First-principles data

| Crystal | Method | dTS(C-F), breaking bond [angstrom] | Rigid-slab imaginary frequency at the first-order saddle point, given as a positive number [cm-1] | net QTAIM charge on the adsorbate in the transition state [e] | ZPE correction to the forward barrier [eV] |
|---|---|---|---|---|---|
| loss of one F atom from adsorbed CH3F to the Cu(111) surface, leaving CH3* and F* | rev-vdW-DF2 | 2.18 | 261 | -0.47 | -0.15 |